Calculated properties

| formula | space group | functional | result |
|---|---|---|---|
| Ba₃SrAs | R3̄m | r²SCAN | lattice parameter a 9.264 angstrom; c-axis length 11.30 angstrom |
| V₅Ru₆Si | Cmmm | r²SCAN | lattice parameter a 4.177 angstrom; b lattice parameter 12.73 angstrom; c-axis length 5.923 angstrom; crystal density 9.373 g/cm³; mean NN distance 2.532 angstrom; minimum interatomic distance 2.506 angstrom |